Calculated properties

According to HSE06, Au on Hf's site in monoclinic HfO2 (space group P21/c) (net spin 1 μB at charge 0 and 0 μB at charge -1) (remark: one charge is never the lowest (negative U); the host also self-traps holes; such energies were too low in their lab check) has a vertical optical ionization energy, hole to the valence band, initial charge state 0 of 2.60 eV.